| Crystal | Symmetry | System | Theory | Remark | Result |
|---|---|---|---|---|---|
| hexagonal La<sub>2</sub>O<sub>3</sub> | P-3m1 | vacancy–Al complex (Va<sub>O</sub>–Al<sub>La</sub>), charge +1, spin 1/2, on the O site with 6 La at a mean 2.73 Å, about Cs symmetry, nucleus: La with 7 O at 2.35 to 2.77 Å, 3.82 Å from the atom with the most spin, mean of 2 alike | PBEsol on HSE06 geometries | the isotropic part lacks core polarization | isotropic hyperfine constant a<sub>iso</sub> of ¹³⁹La 18.5 MHz; anisotropic HF constant b of ¹³⁹La (defined by A∥ = a + 2b) 0.17 MHz |
| HfSiO<sub>4</sub> | I4<sub>1</sub>/amd | Ru incorporated on the Si sublattice | r2SCAN with HSE06 band edges | less sure for a partly filled d or f shell; an unsure finite-size correction; the host's gap may be too narrow | E(-3/-4) - E<sub>VBM</sub> 6.13 eV; E<sub>CBM</sub> - E(-3/-4) 1.11 eV |
| third intermediate in the aqueous cleavage of the Zr-O bond of ZrF3-OZr(OH)3 (a cluster model of ZrO2) by H2O2 (keeping its O-O bond) | - | 3 further explicit waters, etchant at 1 mol/L, a path on which the metal first binds the new group; at this point: with the bond whole and a new group other than water on the metal | ωB97M-V/SMD//B3LYP-D4 | - | Wiberg bond order between the central Zr and the leaving O 0.35 |
| a free-standing (110) film of 10 cation layers cut from rock salt (Fm-3m) GaN | - | 2×2 cell, with 5 H2O taken up on each face per 50 Å² cell | one-shot HSE06 on r2SCAN+rVV10 orbitals and geometries | not checked against measurements; sensitive to the arrangement of H; the k-mesh can miss a band edge | electron affinity measured from the bulk E<sub>C</sub> to the mean of the two surface vacuum levels 2.16 eV |
| TaN | P-62m | interstitial Ti | r²SCAN | not checked against measurements; may not be converged with the cell's size | Ti defect formation energy (reference: elemental bulk Ti) 8.33 eV |
| Mo<sub>3</sub>Si(110) slab with one Ir atom substituted at the Mo site 0.6 Å below its Si-terminated surface | - | - | rev-vdW-DF2 | this method missed its lab check on pure metals | substitutional energy of Ir at the Mo site (μ_Ir and μ_Mo from the pure solids) -0.07 eV; segregation energy relative to the equivalent site 4.1 Å below the surface (negative if this site is favored) -0.79 eV |
| initially bare Ir(100), after adsorbing 13.6 S per nm² | - | 1.18 nm² cell | r2SCAN+rVV10 | a rebuilt layer, which a real surface needn't reach; from a provisional projection | mean S-Ir ICOHP for added sulfur bonded to 3 Ir -3.24 eV; mean ICOBI per S–Ir bond, added S with 3 Ir neighbors 0.52 |
| fluorinated monoclinic HfO2(-111), with 18.3 F per nm², after adding 6.1 HF per nm² | - | one impact of a neutral 50 eV Ar atom, normal incidence, aimed 0.1 Å from the highest Hf atom, on a line passing 1.11 Å from an F 1.6 Å above the top and 1.72 Å from an F 1.2 Å above the top, slab at 0 K | r2SCAN molecular dynamics | one trajectory, not a mean | max. Ar depth relative to the highest host atom (positive below, negative above) -1.42 Å; closest approach d<sub>min</sub> of the incident particle to any F atom 1.57 Å; closest approach d<sub>min</sub> of the incident particle to any H atom 2.07 Å; closest approach d<sub>min</sub> of the incident particle to any Hf atom 1.55 Å |
| amorphous Ga-Zn-O with Ga:Zn = 1:2 | - | Ga atom (bonded to 4 O at 1.83 to 1.86 Å) (the 3rd highest in coupling of 3 such), undefected host, quenched structure no. 4 | r²SCAN | such values missed their lab check; a learned potential made the glass | quadrupole interaction constant C_Q of the ⁷¹Ga nucleus -7.8 MHz; η (EFG) 0.80 |
| amorphous multicomponent oxide with In, Ga and Zn cations in a mole ratio of 1:3:6 | - | Zn atom (bonded to 4 O; 1.82 Å from the defect) at an O vacancy (charge +2; the missing O was bonded to 1 Ga and 2 Zn; nearest metals Zn at 1.8 Å, Ga at 2.4 Å, Zn at 2.5 Å, Zn at 2.7 Å and Ga at 2.8 Å) | HSE06 on r2SCAN geometries | such values missed their lab check; a learned potential made the glass; includes a lasting rearrangement of the glass | ⁶⁷Zn C_Q -9.2 MHz |
| Ti<sub>2</sub>AlN | P6<sub>3</sub>/mmc | interstitial F, in equilibrium with F<sub>2</sub> at 1 bar, compound phases excluded | RPBE on rescaled r2SCAN geometries | not checked against measurements; beyond the dilute limit, so only a formal value | log10 of the fluorine solubility (atoms per host atom) at 100 °C 22.6; log10 of the fluorine solubility (atoms per host atom) at 400 °C 10.5; log10 of the fluorine solubility (atoms per host atom) at 800 °C 5.0 |
| Si(110) slab with H atoms on the remaining surface sites | - | band of the Si-H stretch of SiH bonded to three Si (2 modes per cell) beside the reacting site before the step SiH2Cl2(g) → SiH2Cl* + Cl* (at two bonded surface atoms (bare Ge and bare Ge)), slab model with a cell area of 1.3 nm² | GGA-PBEsol | - | mean length of the bonds involved in the stretch 1.510 Å |